Simulation summary

GGA-PBEsol gives Co₃Ru₂Si₅ (C2/m) a theoretical bandgap energy of 0.0 eV.
PBE0-1/3 predicts that NaScAs2O7 (C2) (-1% biaxial strain in the (001) plane) has a theoretical bandgap energy of 7.5 eV.
DFT-LDA predicts that Sr₂Pt₄Si₃ (I4̄m2) ((100) biaxial strain, ε = -1%) has a theoretical bandgap energy of 0.0 eV.
DD-r2SCANH gives NaAgZnSnS4 (I-4) (+3% biaxial strain in the (100) plane, other dimensions held) a theoretical bandgap energy of 2.3 eV.
HSE06 hybrid DFT predicts that V₃WTi₂C₆ (P3̄m1) has a theoretical bandgap energy of 0.0 eV.
DFT-LDA predicts that CsKNa₂Mg₄P₄ (I4mm) has a theoretical bandgap energy of 1.1 eV.
HSE06 hybrid DFT predicts that AlSiO3 (P-31m) has a theoretical bandgap energy of 6.8 eV.
HSE06 hybrid DFT gives Pd₈TeSe (C2) ((001) biaxial strain, ε = +1%) a theoretical bandgap energy of 0.0 eV.
HSE06 hybrid DFT gives Nb₂RuCu₃ (P6₃/mmc) a theoretical bandgap energy of 0.0 eV.
MS1 gives TaMnNi5Rh (Pmmm) (+0.8% uniaxial strain along [010]) a theoretical bandgap energy of 0.0 eV.
AM05 predicts that Mg6Ag2Ga (P-3m1) has a theoretical bandgap energy of 0.0 eV.
GGA-PBEsol predicts that HgMg₅Se₄Te₂ (P3m1) has a theoretical bandgap energy of 0.5 eV.